Formula	Symmetry	System	Method	Remark	Result
zircon (ZrSiO4)	-	oxygen divacancy (V_O–V_O), charge -3, spin 1/2, about C1 symmetry, nucleus: Zr with 6 O at 2.13 to 2.72 Å and 1 Zr at 3.09 Å, 3.09 Å from the atom with the most spin	r2SCAN on HSE06 geometries	hardly checked against measurements for such a metal; much of the isotropic part may be the PAW potential's error; the isotropic part is numerically unsure by about 3 MHz; the orbital term is left out, and may be large; the isotropic part lacks core polarization; in a test radical the isotropic part was over 25% off the all-electron value	isotropic ⁹¹Zr hyperfine coupling a -42.2 MHz
(111) face of silicon with one OH grafted onto each outermost silicon atom	-	band of the torsion of OH bonded to Si (mixed with the motion of the slab's own bonds; 5 modes per cell) at the reacting site before the step O-H* + HfCl4 → O-HfCl3* + HCl, 1.2 nm² per periodic cell	GGA-PBEsol	not checked against measurements; an idealized termination; less sure, as it couples to atoms that were held; rough, from few k-points	infrared intensity (per cell, summed over both in-plane directions) 8.0 km/mol
α-Al2O3	R-3c	Hf on Al's site next to a vacancy of O, charge -1, spin 1, about C1 symmetry, nucleus: O with 4 Al at 1.82 to 1.97 Å, 3.15 Å from the atom with the most spin	DD-PBE0 on HSE06 geometries	the ground state is unsure	isotropic ¹⁷O hyperfine coupling a -25.5 MHz; axial ¹⁷O hyperfine coupling b (A∥ = a + 2b) -3.06 MHz; quadrupole coupling eQVzz/h of ¹⁷O 2.21 MHz; net spin on the atom (in its Voronoi cell) 0.051 electrons
Al(CH3)2Cl* dissociation into Al(CH3)Cl* and CH3* on the Al/Ru-terminated RuAl(110) surface	-	-	rev-vdW-DF2	this method puts whole depositions too far uphill	reaction energy (each species adsorbed separately) -0.22 eV
gas-phase reaction Ga(Me-amd)3 + H2O → Ga(OH)(Me-amd)2 + HMe-amd	-	Me-amd: N,N'-dimethylacetamidinato	PBE0-D3(BJ)	not checked against measurements	reaction entropy at 298 K and 1 bar 48 J/(mol K)
barium and tungsten co-doped HfO2, antipolar orthorhombic phase (Pbca), at 3.12% and 3.12% of cation sites, respectively	-	stress-free, Hf30BaWO64 SQS supercell, one configuration	r2SCAN+rVV10	-	effective coordination number of O 3.3; mean bond length of O 2.125 Å
amorphous In-Zn oxide (In:Zn = 5:1)	-	In atom (bonded to 5 O; 3.97 Å from the defect) at an O vacancy holding two H (charge 0; as two H on metals; the missing O was bonded to 3 In; nearest metals In at 1.8 Å, In at 2.3 Å, In at 2.4 Å, In at 3.1 Å and In at 3.3 Å)	HSE06 on r2SCAN geometries	such values missed their lab check, which had only other elements; a learned potential made the glass	quadrupole coupling C_Q of ¹¹⁵In -171 MHz
amorphous InZnO_x (In/Zn = 1/2)	-	Zn atom (bonded to 4 O; 2.52 Å from the defect) at interstitial H (charge -1; as a hydroxyl; nearest metals Zn at 2.3 Å, Zn at 2.5 Å, In at 2.6 Å, In at 2.6 Å and In at 2.8 Å)	r²SCAN	such values missed their lab check; a learned potential made the glass; it may ionize in a larger cell; metals trap two of the electrons, and in HSE06 such forms are almost never as stable as charge +1; includes a lasting rearrangement of the glass	quadrupole coupling C_Q of ⁶⁷Zn -19.0 MHz; field-gradient asymmetry η 0.40
SiHCl3* → SiHCl2* + Cl* step on NiSi(111) with Ni/Si termination and a dmap precoverage of 1.9 nm⁻²	-	1.54 nm² cell, dmap: 1-dimethylamino-2-propoxide	harmonic transition-state theory on optB88-vdW//rev-vdW-DF2	the same calculation in rev-vdW-DF2 missed its lab check on clean surfaces' barriers; the layer has a lower arrangement that the search missed; any barrier to entering the layer is left out; the saddle is mainly another motion than the bond's breaking	log10 of the reaction probability per collision from the gas (300 °C, if the layer doesn't block it) -3.3
wurtzite AlN	-	silicon–germanium defect pair (Si_Al–Ge_Al), charge +1, spin 1/2, about Cs symmetry, nucleus: Si with 4 N at 1.72 to 1.80 Å, part of the defect, 3.22 Å from the atom with the most spin	DD-PBE0 on HSE06 geometries	this charge is never the stable one	net spin on the atom (in its Voronoi cell) 0.024 electrons
gas-phase dissociative ionization e⁻ + Cu(acac)(NMe3) → Cu(NMe3) + acac⁺ (rearranged) + 2 e⁻	-	acac: acetylacetonato	PBE0-D3(BJ)//ωB97X-D3(BJ)	not checked against measurements	thermochemical threshold energy at 0 K 12.31 eV
clean Ir(111) surface	-	surface Ir atom (bonded to H and 9 Ir; level with the adsorbate-free surface's top heavy atom; one of 2 alike) beside reacted dicobalt hexacarbonyl tert-butylacetylene (split into C10H9Co2O4 (on Ir), 2 × CO (on Ir) and H (on Ir)), at a coverage of 0.63/nm²	r2SCAN+rVV10	other products may be lower	bond length Ir-H 1.94 Å; shortest bond length Ir-Ir 2.66 Å; longest bond length Ir-Ir 2.78 Å
Mo3Si	#223	Cl trapped at a vacancy of Mo	r²SCAN	not checked against measurements	log10 of the vacancies per host atom needed to trap half of the Cl (100 °C) -79.6; log10 of the vacancies per host atom needed to trap half of the Cl (400 °C) -44.3; log10 of the vacancies per host atom needed to trap half of the Cl (800 °C) -28.0
diamond-cubic Ge	Fd-3m	Ag on Ge's site, in its lowest form at each charge	HSE06	the spin is unsure; a charge isn't stable at this strain	change in formation energy at a hydrostatic volume change of -1.5% (charge +1, Fermi level at the valence band top) 37 meV; change in formation energy at a hydrostatic volume change of +1.5% (charge +1, Fermi level at the valence band top) -38 meV; change in formation energy at +2% biaxial strain in the (001) plane in the most favourable orientation (charge +1, Fermi level at the valence band top) -52 meV; change in formation energy at -1% strain under uniaxial stress along [110] in the most favourable orientation (charge +1, Fermi level at the valence band top) 8 meV; change in formation energy at +1% strain under uniaxial stress along [110] in the most favourable orientation (charge +1, Fermi level at the valence band top) -30 meV
the reaction Cu(iPr-amd)* → Cu* + iPr-amd* on Al-terminated θ-CuAl2(001) precovered with 0.5 iPr-amd per nm²	-	1.83 nm² cell, iPr-amd: N,N'-diisopropylacetamidinate	harmonic transition-state theory on rev-vdW-DF2	this method missed its lab check on clean surfaces' barriers; the surface itself rearranges; the barrier may be far too high, as the top wasn't joined to the reactant; no saddle, as the path falls straight to the products; may be too fast, as any rise to the separated fragments isn't counted	log10 of the forward rate constant in s⁻¹ (200 °C) 7.7; log10 of the forward rate constant in s⁻¹ (300 °C) 8.4; log10 of the forward rate constant in s⁻¹ (400 °C) 9.0; log10 of the reaction probability per collision from the gas (300 °C, if the layer doesn't block it) 0.0
ferroelectric LiNbO3	#161	platinum substitutional on niobium (Pt_Nb)	HSE06	this charge state isn't settled	distance from the Pt atom to its nearest neighbour, O (charge -2) 2.01 Å; displacement of the Pt atom from the lattice site (charge -2) 0.17 Å; distance from the Pt atom to its nearest neighbour, O (charge -3) 2.00 Å; displacement of the Pt atom from the lattice site (charge -3) 0.16 Å; distance from the Pt atom to its nearest neighbour, O (charge -5) 1.99 Å; displacement of the Pt atom from the lattice site (charge -5) 0.16 Å
Si2CN4	#41	zinc substitutional on silicon (Zn_Si)	DD-RSH-CAM	this charge state isn't settled	distance from the Zn atom to its nearest neighbour, N (charge -4) 1.94 Å; displacement of the Zn atom from the lattice site (charge -4) 0.14 Å
2H-MoS2 (P63/mmc) with Sb on 1% of the S sites (3.7×10²⁰ cm⁻³)	-	bulk layered crystal, periodic array of neutral dopants, at the undoped r2SCAN+rVV10 lattice, no spin-orbit coupling	TASK on r2SCAN+rVV10 geometries	the same calculation in HSE06 missed its lab check; the band edge that is followed isn't the host's outermost in this method	theoretical change in the band gap on doping (between the host-like band edges) -0.046 eV
reaction AlH3(N(CH3)3)* → AlH3* + N(CH3)3* on Al/Sc-terminated Al3Sc(111) precovered with 2.5 Me-amd per nm²	-	2.03 nm² cell, Me-amd: N,N'-dimethylacetamidinate	harmonic transition-state theory on RPBE//rev-vdW-DF2	the layer rearranges into a higher form than its reference, and a lower one may exist; only an estimate, as no saddle converged; may be too fast, as any rise to the separated fragments isn't counted	log10 of the reaction probability per collision from the gas (300 °C, if the layer doesn't block it) -6.3
amorphous Ga-Zn oxide (Ga:Zn = 1:2)	-	O atom (bonded to 4 Zn at 1.91 to 2.03 Å), defect-free, quenched sample 7	LAK on r2SCAN geometries	such values missed their lab check; a learned potential made the glass	quadrupole coupling C_Q of ¹⁷O -2.22 MHz
aqueous GeH3-H + NH2O⁻ reaction (Ge-H bond broken)	-	with 3 extra water molecules treated explicitly, 1 mol L⁻¹ etchant, direct pathway involving no adduct	PBE0-D3(BJ)/SMD//B3LYP-D4	this method missed its lab check; no saddle was found, so a constrained structure stands in for it	Gibbs energy of the first transition state relative to the separated reactants (Ge-O forms and Ge-H breaks, 25 °C) 123.4 kJ/mol
amorphous SiO2 with 4.1 OH/nm²	-	band of the antisymmetric deformation of CH3 bonded to C (mixed with the bend of CH bonded to two C and Ru; 3 modes per cell) at the reacting site before the step O-H* + O-Ru(EtCp)* → (O)2Ru* + EtCpH (earlier: Ru(EtCp)(dmpd) binds at O-H and loses dmpd as Hdmpd; dmpd = 2,4-dimethylpentadienyl), 1.5 nm² per periodic cell	GGA-PBEsol	such values missed their lab check in r2SCAN+rVV10; one small patch, and a learned potential made the glass	harmonic wavenumber (intensity-weighted mean) 1439 cm-1
diffusion of the interstitial C along the coincidence interface of Al-terminated θ-CuAl2(001) with N-terminated WC-type TaN(0001)	-	3:15 lattice match, 15° rotation, strains of 0.1% and -3.7% in TaN	r²SCAN	this method missed its lab check; an idealized interface; metastable, as the host can rebuild around the defect	segregation energy from the same defect in bulk CuAl2 (negative if bound) -0.53 eV
bare (-111) surface of monoclinic ZrO2	-	Cl atom (bonded to 3 F, and to O of the surface) of intact adsorbed ClF3, at a coverage of 0.75/nm²	r2SCAN on r2SCAN+rVV10 geometries	at best metastable, as a reacted form is lower	Bader charge of Cl (ground state) 1.11 e